{"formula": "MgMnIrPt intermetallic", "sg": "F4̄3m", "xc": "r2SCAN+rVV10", "remark": "not the ground state", "mean density of states in a window of roughly ±0.2 eV centred on E_F [states/eV per atom]": 0.536, "mean Fermi velocity ⟨v_F⟩ [10⁵ m/s]": 4.197, "spin polarization ratio near the Fermi energy [%]": 47.89, "largest on-site spin moment [μ_B]": 3.929}
{"formula": "YCoIn₅ intermetallic", "sg": "P4/mmm", "case": "+2.4% uniaxial strain parallel to [001]", "xc": "DFT (LDA)", "mean density of states in a window of roughly ±0.2 eV centred on E_F [states/eV per atom]": 0.356, "strain energy [meV/atom]": 4.184, "axial stress under uniaxial loading (tensile positive) [GPa]": 2.660}
{"formula": "ZrScFe₇ intermetallic", "sg": "Cm", "xc": "DFT-r2SCAN", "mean density of states in a window of roughly ±0.2 eV centred on E_F [states/eV per atom]": 0.553, "spin polarization ratio near the Fermi energy [%]": -29.65, "largest on-site spin moment [μ_B]": 2.566}
{"formula": "ZrPoTe", "sg": "P6₃mc", "xc": "r2SCAN+D3(BJ)", "mean density of states in a window of roughly ±0.2 eV centred on E_F [states/eV per atom]": 0.306}
{"formula": "Ru₂Al₃ intermetallic", "sg": "I4/mmm", "xc": "OFR2", "mean density of states in a window of roughly ±0.2 eV centred on E_F [states/eV per atom]": 0.254}
{"formula": "RhPdIn2", "sg": "P4/mmm", "case": "started as P4/mmm (form 2)", "xc": "DFT-HSE06", "mean density of states in a window of roughly ±0.2 eV centred on E_F [states/eV per atom]": 0.346, "mean Fermi velocity ⟨v_F⟩ [10⁵ m/s]": 6.928, "Hill shear modulus [GPa]": 42.67, "modulus of elasticity (Hill average) [GPa]": 116.8, "C11 [GPa]": 188.8, "C12 [GPa]": 122.0}
{"formula": "Au₅Zn₃ intermetallic", "sg": "P4/mmm", "case": "+0.5% biaxial strain parallel to (001)", "xc": "DFT-r2SCAN", "mean density of states in a window of roughly ±0.2 eV centred on E_F [states/eV per atom]": 0.224, "strain energy [meV/atom]": 0.194, "mean in-plane stress σ_∥ (positive = tensile) [GPa]": 0.410}
{"formula": "Ba2PtNiS6", "sg": "Fm-3m", "xc": "DFT-r2SCAN", "mean density of states in a window of roughly ±0.2 eV centred on E_F [states/eV per atom]": 1.059}